First-principles data

Calculations on BiCrO3 [Pnma] with r2SCAN+U yield a formation energy per atom of -1.82 eV atom⁻¹.
With r2SCAN+U, we obtain for MnRuF6 [R-3] a formation energy per atom of -2.38 eV atom⁻¹.
With DFT (r2SCAN), we obtain for CsMn2FeSe4 [P2] a formation energy per atom of -0.97 eV atom⁻¹.
Calculations on NbIBr3 [C2/m] with r2SCAN+rVV10 yield a formation energy per atom of -0.91 eV atom⁻¹.